compound & space group & method & calculated electronic band gap [eV] \\
\hline
Ti3O5(SeO3) & P1 & HSE06 & 3.94 \\
Br6KMgV & C2/c & r2SCAN+U+rVV10 & 1.40 \\